{"compound": "tetragonal HfZrGe2O8", "space_group": "I-4", "system": "at 5 GPa", "method": "PBE", "change in volume [%]": -2.247}
{"compound": "Na4TiP2O9", "space_group": "Cmme", "system": "-1% uniaxial strain along [001]", "method": "PBEsol", "volume [Å³ per atom]": 12.9}
{"compound": "W2TaN3", "space_group": "P-6m2", "method": "PBE", "density of states within about 0.2 eV of the Fermi level [states/eV per atom]": 0.457}
{"compound": "rhombohedral Bi2FeAlO6", "space_group": "R3", "system": "+1% biaxial strain in the (0001) plane", "method": "PBEsol", "remark": "not the ground state", "largest spin moment on one atom [μB]": 3.919, "energy relative to the unstrained cell [meV/atom]": 2.431, "mean in-plane stress, positive in tension [GPa]": 3.453}